Simulation summary

Calculations on Sr2Cd2P2Te [R-3m] (gap: HSE06, wavelength: 589, thickness: 500) with r2SCAN+rVV10 with independent particles and HSE06's gap, at long wavelengths yield a static refractive index in the independent-particle approximation of 2.82 and an independent-particle birefringence Δn in the long-wavelength limit of 0.090.
Calculations on CsNaAg2Te2 [P-6m2] (gap: HSE06, wavelength: 589, thickness: 500) with r2SCAN+rVV10 with independent particles and HSE06's gap, at long wavelengths yield a static refractive index in the independent-particle approximation of 2.63 and an independent-particle birefringence Δn in the long-wavelength limit of 0.518.
Calculations on La3Cu3Sb4 (lanthanum copper antimonide) [I-43d] (gap: HSE06, wavelength: 589, thickness: 500) with r2SCAN with independent particles and HSE06's gap, at long wavelengths yield a static refractive index in the independent-particle approximation of 4.53 and an independent-particle birefringence Δn in the long-wavelength limit of 0.000.
Calculations on TiSnSe3 [Pnma] (gap: HSE06, wavelength: 589, thickness: 500) with r2SCAN+rVV10 with independent particles and HSE06's gap, at long wavelengths yield a static refractive index in the independent-particle approximation of 3.81 and an independent-particle birefringence Δn in the long-wavelength limit of 0.417.
With r2SCAN+rVV10 with independent particles and G0W0's gap, at long wavelengths, we obtain for spinel Y2CdSe4 (gap: G0W0, wavelength: 589, thickness: 500) a static refractive index in the independent-particle approximation of 2.41 and an independent-particle birefringence Δn in the long-wavelength limit of 0.000.
With r2SCAN+rVV10 with independent particles and G0W0's gap, at long wavelengths, we obtain for AgInP2Se6 [P-31c] (gap: G0W0, wavelength: 475, thickness: 500) a static refractive index in the independent-particle approximation of 2.80 and an independent-particle birefringence Δn in the long-wavelength limit of 0.350.
With r2SCAN with independent particles and HSE06's gap, at long wavelengths, we obtain for Pb3O4 (lead oxide) [P4_2/mbc] (gap: HSE06, wavelength: 589, thickness: 500) a static refractive index in the independent-particle approximation of 2.26 and an independent-particle birefringence Δn in the long-wavelength limit of 0.009. As measured, it has a refractive index of 2.42 (at 589 nm) and a size of the birefringence of 0.01 (tetragonal, at 589 nm).
Calculations on BiAlO3 (bismuth aluminum oxide) [Cm] (gap: HSE06, wavelength: 589, thickness: 500) with r2SCAN with independent particles and HSE06's gap, at long wavelengths yield a static refractive index in the independent-particle approximation of 2.24 and an independent-particle birefringence Δn in the long-wavelength limit of 0.152.
With r2SCAN+rVV10 with independent particles and HSE06's gap, at long wavelengths, we obtain for ottemannite Sn2S3 [Pnma] (gap: HSE06, wavelength: 589, thickness: 500) a static refractive index in the independent-particle approximation of 2.94 and an independent-particle birefringence Δn in the long-wavelength limit of 0.048.
With r2SCAN+rVV10 with independent particles and HSE06's gap, at long wavelengths, we obtain for Lu3H2O3F [P4_2mc] (gap: HSE06, wavelength: 589, thickness: 500) a static refractive index in the independent-particle approximation of 1.99 and an independent-particle birefringence Δn in the long-wavelength limit of 0.011.
Calculations on chalcopyrite CdSiAs2 [I-42d] (gap: HSE06, wavelength: 589, thickness: 500) with r2SCAN+rVV10 with independent particles and HSE06's gap, at long wavelengths yield a static refractive index in the independent-particle approximation of 3.27 and an independent-particle birefringence Δn in the long-wavelength limit of 0.025.
Calculations on spinel Lu2CdSe4 (gap: G0W0, wavelength: 589, thickness: 500) with r2SCAN+rVV10 with independent particles and G0W0's gap, at long wavelengths yield a static refractive index in the independent-particle approximation of 2.44 and an independent-particle birefringence Δn in the long-wavelength limit of 0.000.
With r2SCAN+U with independent particles and r2SCAN+U's gap, at long wavelengths, we obtain for NaFeO2 [Fd-3m] (gap: own, wavelength: 589, thickness: 500) a static refractive index in the independent-particle approximation of 2.15 and an independent-particle birefringence Δn in the long-wavelength limit of 0.009.
With r2SCAN+rVV10 with independent particles and HSE06's gap, at long wavelengths, we obtain for La2ICl2 [C2/m] (gap: HSE06, wavelength: 589, thickness: 500) a static refractive index in the independent-particle approximation of 3.04 and an independent-particle birefringence Δn in the long-wavelength limit of 0.390.
With r2SCAN with independent particles and HSE06's gap, at long wavelengths, we obtain for LiBO2 [Pna2_1] (gap: HSE06, wavelength: 589, thickness: 500) a static refractive index in the independent-particle approximation of 1.64 and an independent-particle birefringence Δn in the long-wavelength limit of 0.004.
Calculations on CuGe4P3 [Pc] (gap: HSE06, wavelength: 589, thickness: 500) with r2SCAN with independent particles and HSE06's gap, at long wavelengths yield a static refractive index in the independent-particle approximation of 3.74 and an independent-particle birefringence Δn in the long-wavelength limit of 0.032.
With r2SCAN with independent particles and HSE06's gap, at long wavelengths, we obtain for RbLaO2 (rubidium lanthanum oxide) [R-3m] (gap: HSE06, wavelength: 589, thickness: 500) a static refractive index in the independent-particle approximation of 1.85 and an independent-particle birefringence Δn in the long-wavelength limit of 0.081.
Calculations on Li2MgSnSe4 (lithium magnesium tin selenide) [Pc] (gap: HSE06, wavelength: 589, thickness: 500) with r2SCAN+rVV10 with independent particles and HSE06's gap, at long wavelengths yield a static refractive index in the independent-particle approximation of 2.24 and an independent-particle birefringence Δn in the long-wavelength limit of 0.016.
With r2SCAN with independent particles and HSE06's gap, at long wavelengths, we obtain for Mg4FeH6 (magnesium iron hydride) [Cmmm] (gap: HSE06, wavelength: 589, thickness: 500) a static refractive index in the independent-particle approximation of 3.02 and an independent-particle birefringence Δn in the long-wavelength limit of 0.769.
Calculations on Lu2MgTiO6 [P21/c] (gap: HSE06, wavelength: 589, thickness: 500) with r2SCAN with independent particles and HSE06's gap, at long wavelengths yield a static refractive index in the independent-particle approximation of 2.07 and an independent-particle birefringence Δn in the long-wavelength limit of 0.044.
With r2SCAN with independent particles and G0W0's gap, at long wavelengths, we obtain for In2Se3 (indium selenide) [Cc] (gap: G0W0, wavelength: 589, thickness: 500) a static refractive index in the independent-particle approximation of 2.53 and an independent-particle birefringence Δn in the long-wavelength limit of 0.020.
Calculations on FeScF6 [R-3] (gap: HSE06, wavelength: 589, thickness: 500) with r2SCAN+U with independent particles and HSE06's gap, at long wavelengths yield a static refractive index in the independent-particle approximation of 1.50 and an independent-particle birefringence Δn in the long-wavelength limit of 0.004.
Calculations on ordered Ba2.5Sr0.5O5C [C2] (gap: HSE06, wavelength: 589, thickness: 500) with r2SCAN with independent particles and HSE06's gap, at long wavelengths yield a static refractive index in the independent-particle approximation of 1.86 and an independent-particle birefringence Δn in the long-wavelength limit of 0.014.
Calculations on EuSiF6 [R-3m] (gap: HSE06, wavelength: 589, thickness: 500) with r2SCAN with independent particles and HSE06's gap, at long wavelengths yield a static refractive index in the independent-particle approximation of 1.49 and an independent-particle birefringence Δn in the long-wavelength limit of 0.017.